DFT results

MACE-MPA-0 (machine-learned potential) predicts that tetragonal HfTiPd$_{2}$Ge$_{4}$ (P4mm, No. 99) has an elastic stiffness c44 of 67.64 GPa, a Hill-averaged Poisson ratio of 0.299, an isotropic aggregate V$_{P}$ of 4.741 km s⁻¹, an isotropic aggregate V$_{S}$ of 2.541 km s⁻¹ and an elastic Debye temperature θ$_{D}$ of 330.0 K.
HSE06 hybrid DFT predicts that trigonal Sr$_{3}$MnBi$_{2}$O$_{9}$ (P$\bar{3}$m1, No. 164) has a calculated band gap E$_{g}$ of 0.0 eV.